Computed values

At the B3LYP-D4/C-PCM level, the aqueous-phase reaction of HCl with GeH(GeH3)2–OH (germanium cluster model) that breaks the Ge–O bond (extra explicit H2O: 3, etchant: 1 mol/L, preassociated, mechanism: associative) (remark: this method missed its lab check) shows a free energy rise between the two structures that determine the ωB97M-V barrier (25 °C) of 24.3 kJ/mol. At the transition-state theory on HSE06-D3(BJ)//r2SCAN+rVV10 level, tricarbonyl(1,3-cyclohexadiene)ruthenium adsorbed on a full inhibitor layer of butylphosphonic acid (bound by BuPO3H2 + OH* → PC4H10O3* + H2O; 0.7 per nm²) on methylated amorphous SiO2 (a model of SiOCH), with 2.8 Si-CH3 and 1.4 OH per nm² (1.45 nm² cell, gas at 10 Pa) (remark: not checked against measurements; one patch of a glass that a learned potential made; the slab may have a lower form; with estimated vibrations) shows a log10 of the equilibrium site occupancy (fraction of sites) by the intact molecule at 250 °C, neglecting reactions of -7.8. According to r2SCAN+rVV10//rev-vdW-DF2, Ru(10-15) with an adlayer of Al atoms (1.35 nm² surface supercell) (remark: not checked against measurements) has a ΔE_f per adsorbate at 0.7 nm^-2 vs. Al(s), mean of -1.97 eV, a ΔE_f per adsorbate at 3.0 nm^-2 vs. Al(s), mean of -1.98 eV, a ΔE_f per adsorbate at 5.9 nm^-2 vs. Al(s), mean of -1.95 eV, a ΔE_f per adsorbate at 11.8 nm^-2 vs. Al(s), mean of -1.64 eV, a ΔE_f per adsorbate at 14.8 nm^-2 vs. Al(s), mean of -1.37 eV and a ΔE_f per adsorbate at 17.7 nm^-2 vs. Al(s), mean of -1.14 eV. According to r2SCAN+rVV10, the added Al atom (originally bonded to 5 F) carrying 2 C2H5 (the surface has 2 F fewer) on α-AlF3(01-12) with an added AlF3 monomer (surface unit cell of 1.92 nm²) (remark: a state may be metastable) has a QTAIM charge of the Al atom of 2.45 e, an overall QTAIM (Bader) charge of the ligands of -1.47 e, a Δz(Al), outward positive of 0.65 Å, a shortest surface bond of the Al atom of 1.81 Å and a number of remaining Al–surface bonds of 2. At the transition-state theory on RPBE//r2SCAN+rVV10 level, the etch step (*N)2(*NH)SiF + H2O(g) → (*N)2SiF(OH)···*NH2 (H2O adding across the Si-N back bond (to *NH); biaxially strained by +2%) on β-phase Si3N4 (0001) surface functionalized with NH2 at 6.0 groups/nm² and NH at 6.0 groups/nm² (1.56 nm² supercell) (remark: r2SCAN+rVV10 missed its lab check on barriers) shows a log₁₀ of the barrier-crossing rate (s⁻¹ per free site) from the gas phase at 25 °C and 1 Torr of -29.2, a log₁₀ of the barrier-crossing rate (s⁻¹ per free site) from the gas phase at 250 °C and 1 Torr of -16.0, a log₁₀ of the barrier-crossing rate (s⁻¹ per free site) from the gas phase at 600 °C and 1 Torr of -8.9 and a log₁₀ of the surface reaction rate constant k (s⁻¹) from the adsorbed state at 25 °C of -21.3. According to LAK + Boltzmann transport, fcc-Rh(100) + 1 C adatom/cell (slab supercell with a 116 Å² surface area per side) (remark: the same calculation in r2SCAN missed its lab check) has a surface diffuseness 1 − p (0 = fully specular) of 0.562, an excess resistivity × film thickness per surface, thick-film limit of 3.71 μΩ cm nm, an effective diffuse-scattering area per defect of 14.2 Å² and an added resistivity × thickness versus the clean surface, scaled to one defect per nm² of 0.94 μΩ cm nm. According to LAK on r2SCAN geometries, a Zn atom (bonded to 4 O at 1.94 to 2.03 Å) in amorphous InGaZnO4 of low density (5.24 g/cm³) (defect-free, quenched sample 2) (remark: such values missed their lab check; a learned potential made the glass) has a ⁶⁷Zn quadrupole coupling constant (C_Q) of 39.1 MHz. At the detailed balance with unit sticking on r2SCAN+rVV10//rev-vdW-DF2 level, Zn(Me-amd)(C2H5) adsorbed on Ir(111) (Me-amd: N,N'-dimethylacetamidinate) (remark: the same calculation in rev-vdW-DF2 missed its lab check on binding energies) shows a desorption rate constant at 200 °C, log10(k/s⁻¹) of -16.1, a desorption rate constant at 300 °C, log10(k/s⁻¹) of -9.5 and a desorption rate constant at 400 °C, log10(k/s⁻¹) of -4.9. According to r2SCAN+rVV10, polar orthorhombic (Pca21) HfO2 ((101) film at -3% biaxial strain, lowest unconstrained path found for polarization reversal in 32 formula units) (remark: not checked against measurements; the path passes a structure below both polar states; the saddle is unconfirmed; its saddle is one of uniform reversal) has a barrier height for polarization switching of 32.2 meV per formula unit. At the harmonic transition-state theory on rev-vdW-DF2 level, the elementary step CHCHCHCO* + * → CHCHCHC* + O* on Cu(111) (remark: this method missed its lab check on barriers) shows a log10 k_fwd (s⁻¹) at 200 °C of -3.0, a log10 k_fwd (s⁻¹) at 300 °C of -0.2, a log10 k_fwd (s⁻¹) at 400 °C of 1.8 and a log₁₀(k_−1/s⁻¹), reverse step, per site with θ = 1 for each reacting adsorbate, T = 300 °C of 6.0. At the HSE06 level, Pb on W's site in free-standing monolayer 2H-WS2 (remark: the same atoms are lower as another defect; a lower bound, as the guest's own compounds aren't counted; not checked against measurements) shows a formation energy in charge state 0, W-rich conditions, with Pb in equilibrium with fcc Pb of 7.41 eV and a formation energy in charge state 0, S-rich conditions, with Pb in equilibrium with fcc Pb of 4.66 eV. According to r2SCAN with HSE06 band edges, Ru_Zr in t-ZrO2 (under the most favourable growth conditions for the dopant, Δμ_Ru = 0 eV and Δμ_Zr = -7.57 eV relative to the elemental phases) (remark: not checked against measurements) has a defect formation energy at the valence band maximum (q = -2) of 9.41 eV, a defect formation energy at the valence band maximum (q = -3) of 13.70 eV, a defect formation energy at the valence band maximum (q = -4) of 17.55 eV and a formation energy ΔE_f with the Fermi level at the center of the bandgap of 1.68 eV. At the PBEsol level, the band of the O-H stretch of hydrogen-bonded OH bonded to two Al (the higher in wavenumber of 2 such; one mode per cell) at the reacting site after the step O-H* + Hf(OMe)4 → O-Hf(OMe)3* + MeOH on hydroxylated α-Al2O3(0001), with 15.3 bridging OH per nm² (1.4 nm² cell) (remark: the product may have lower forms) shows a mean internuclear distance r of the bonds taking part in the stretch of 0.997 Å. At the HSE06-D3(BJ)//r2SCAN+rVV10 with a ωB97M-V cluster correction level, the etch step (*Ge)SiF3 + HF(g) → *GeH + SiF4(g) (HF breaking the last Si-Ge back bond; once the site has reacted with 2 F2) on Si0.5Ge0.5(100)-(2×1), with one F on each dimer atom (at a site where one Si atom starts bonded to F at 1.56, F at 1.59, F at 1.59, Ge at 2.36 Å, 1.22 nm² cell) (remark: r2SCAN+rVV10 missed its lab check on barriers; a higher saddle may lie on the way; one random arrangement of the alloy; other bonds change too; the saddle covers only a later part of the step; the saddle covers only part of the step) shows a reverse barrier from the adsorbed products of 2.05 eV. According to DD-PBE0 on HSE06 geometries, Cu on Si's site in diamond cubic Si (Fd-3m) (charge +1, spin 1, about C3v symmetry, nucleus: Si with 4 Si at 2.35 to 2.36 Å, 3.85 Å from the atom with the most spin, mean of 6 alike) (remark: the ground state is unsure) has a Voronoi atomic spin population ρ of 0.037 electrons. According to r2SCAN+rVV10 with PBEsol's Born charges and ε∞, rutile TiO2 ((001) film clamped to the lattice of SnO2, space group I-4, the ideal rutile cell's axes a ≤ b, single domain at 0 K and fixed strain) (remark: this method missed its lab check; undoped rutile TiO2 comes out much too soft) has a mean static relative permittivity of 119, a static dielectric constant ε_s normal to the film plane of 165, an ε_s along a of 95.6, a static ε_r along b of 95.6 and a static permittivity ε_c of 165. At the HSE06 (partly with r2SCAN force constants) + T-matrix and Boltzmann transport level, a vacancy on Si's site in 4H-SiC (polytype 4H, site Si_h, q = +2, N_def = 1E20 cm^-3, carrier scattering excluded) (remark: the same calculation in r2SCAN missed its lab check on dopants that give free carriers; the defect's scattering is probably a little low; the change in the bonds probably reaches beyond the atoms calculated; from a small supercell, whose images affect the defect strongly; a lower structure may have been missed; this charge state may not be the stable one) shows a lattice thermal conductivity perpendicular to the c axis at 300 K of 139 W/mK and a c-axis lattice thermal conductivity κ_L at 300 K of 127 W/mK. According to r2SCAN+rVV10, Sc-doped polar orthorhombic HfO2 (Pca2₁) with Sc on 12.5% of cation sites and charge-compensating vacancies on 3.12% of O sites ((111)-oriented film at 0% biaxial strain, single Hf28Sc4O62 special quasirandom structure) has a mean Born charge of scandium of 3.93 e, a mean Born charge of hafnium of 5.15 e and a mean Born charge of oxygen of -2.58 e. At the transition-state theory on r2SCAN+rVV10 level, the reaction [C4H9S]* + W(CO)6 → [C4H9S]W(CO)5* + CO at a full inhibitor layer of butanethiol (bound by BuSH → C4H9S* + ½ H2; 5.6 per nm²), less one molecule per cell, on clean TiN (100) facet (lateral cell area 1.78 nm², under 10 Pa of gas) (remark: not checked against measurements; a higher saddle may lie on the way; an unconfirmed saddle; the reference layer relaxed to a lower form; with estimated vibrations) shows a log10 γ (γ = reaction probability per collision) at 250 °C of -30.5. According to HSE06 on r2SCAN geometries, an additional molybdenum atom in the amorphous HfAl2O5 matrix (mean over the most stable site of each cell) (remark: not checked against measurements; a learned potential made the glass) has a charge-state transition level (3+/5+) referenced to the VBM of 2.40 eV, a charge-state transition level (2+/3+) referenced to the VBM of 3.43 eV and a charge-state transition level (0/2+) referenced to the VBM of 4.25 eV. At the ωB97X-D3(BJ) level, the abstraction reaction WOCl4 + H → WOCl3 + HCl in the gas phase shows an entropy of activation at 298 K and 1 bar (doublet pathway, from separated reactants) of -81.4 J/(mol K) and a vibrational zero-point component of Δ‡H on the doublet PES referenced to the separated reactants of 2.7 kJ/mol. At the scalar-relativistic r2SCAN level, a single gas-phase pair of neutral Ga and Au atoms (lowest electronic state identified) shows an energy difference ΔE between the second-lowest and lowest electronic configurations found at a separation of 1.4 Å of 0.85 eV. At the LAK on r2SCAN geometries level, an In atom (with a share of the trapped electrons; neighbours O at 2.10, 2.16, 2.27 and 2.47 Å; nearest metal Zn at 2.61 Å; 3.24 Å from the defect) at interstitial H (charge -1; as a hydroxyl; nearest metals In at 2.7 Å, In at 2.8 Å, In at 2.9 Å, In at 3.0 Å and Zn at 3.1 Å) in a-InGaZnO (In:Ga:Zn = 3:1:1) (remark: such values missed their lab check, which had only other elements; a learned potential made the glass; metals trap two of the electrons, and in HSE06 such forms are almost never as stable as charge +1; includes a lasting rearrangement of the glass) shows a C_Q(¹¹⁵In) of -414 MHz and an asymmetry η_Q of the quadrupole coupling tensor of 0.15. At the r2SCAN level, H interstitial in amorphous In-Ga-Zn-O (In:Ga:Zn = 3:1:2) (+1 charge state, OH with O bonded to Zn (2.01 Å) and In×2 (2.14/2.21 Å), d(H···O) = 1.46 Å to the next O) (remark: a learned potential made the glass; this method's wavenumbers just missed their lab check) shows a harmonic O–H stretch wavenumber of 2367 cm^-1, a r(O–H) of 1.036 Å and a QTAIM charge of H of 0.64 e. According to PBEsol, diffusion of the Mo self-interstitial along the coincidence interface of tetragonal MoSi2(110) with TiN(001) (coincidence-site match of 6:12 surface cells, θ = 1.7°, TiN strain 2.7%, -3.8%) (remark: the same calculation in r2SCAN missed its lab check; an idealized interface; the defect's lowest form includes an antisite, and might come apart) has a ΔE_seg (reference: same defect in bulk MoSi2, negative = segregation favored) of -6.79 eV. At the vdW-DF2 level, CO on unpassivated RuAl(110) (molecularly adsorbed at 1.00 per nm²) (remark: the same calculation in r2SCAN+rVV10 missed its lab check) shows an adsorption energy, defined as E(adsorbate/surface) − E(surface) − E(free adsorbate) of -1.73 eV. According to r2SCAN, Co_N in N1 Ta1 (P-6m2, no. 187) (remark: not checked against measurements) has a dissolution energy of Co with bulk Co and N2 as reference states of 8.51 eV. According to ωB97M-V/SMD//B3LYP-D4, the Si–O bond-breaking reaction in H3PO4-assisted aqueous hydrolysis of a low-k organosilicate, modeled by the Si(OSiH3)(CH3)2-OSiH3 cluster (adduct-free direct pathway, 1 M etchant, 3 added explicit waters) (remark: this method missed its lab check) has a free energy of activation ΔG_act (25 °C, max. rise from reactants or any prior minimum) of 102.8 kJ/mol, a log10(k_Eyring/s⁻¹) per bond at 25 °C with 1 mol/L etchant of -5.2 and a log_10 of the per-bond second-order Eyring rate constant (M⁻¹ s⁻¹) at 25 °C in the dilute limit of -5.2. At the ωB97M-V//ωB97X-D3(BJ) level, the gas-phase dissociative ionization e⁻ + Si(SiH3)F2 → SiF2 + SiH3⁺ + 2 e⁻ (remark: not checked against measurements) shows a thermochemical threshold at 0 K of 9.02 eV. At the r2SCAN+rVV10//rev-vdW-DF2 level, the (110) Al1 Pd1 surface (P2_13, no. 198) (outer planes as cut: AlPd/Al/Al/AlPd at depths of 0.0/0.7/1.1/1.7 Å) (remark: not checked against measurements) shows a work function of 4.67 eV. According to PBEsol ΔSCF on r2SCAN+rVV10 geometries, an O atom (in C5MoO5; bonded to C; 3.4 Å above the adsorbate-free surface's top heavy atom) of reacted Mo(CO)6 (split into C5MoO5 (on Mo and O) and CO (on Mo)) on Mo(110) surface with a 1/2 ML (2×1) oxygen overlayer in threefold sites (surface coverage 0.89 nm⁻²) (remark: not checked against measurements; other products may be lower) has a core-level shift (CLS) of O 1s, after addition of the surface's pre-adsorption work function, with respect to O bound to C in the free hexacarbonylmolybdenum(0) molecule of -2.01 eV. According to r2SCAN+rVV10, a vacuum-separated Hf0.5Zr0.5O2 (110) slab containing 6 cation planes and constructed from the tetragonal structure (space group P42/nmc) (indexed on a 3.6 × 3.6 × 5.2 Å cell, Hf and Zr in alternate planes, at +1.5% biaxial strain, bare, held to its symmetry) (remark: not checked against measurements; keeps its phase only while its symmetry is held; the k-mesh can miss a band edge) has a mean electron affinity χ of the two faces, referenced to the bulk conduction band minimum of 3.26 eV.